Crystal; System; Functional; Remark; ¹⁷O quadrupole coupling constant (C_Q) [MHz]
reduced-density amorphous InGaZnO₄ (ρ = 4.75 g cm⁻³); "O atom (bonded to 2 In and 1 Zn; 2.85 Å from the defect) at interstitial H (charge +1; as a hydroxyl; nearest metals Ga at 2.6 Å, In at 2.8 Å, Ga at 2.9 Å, Zn at 3.0 Å and Zn at 3.4 Å)"; LAK on r2SCAN geometries; "such values missed their lab check; a learned potential made the glass; the sign means little, as η is near 1"; -5.11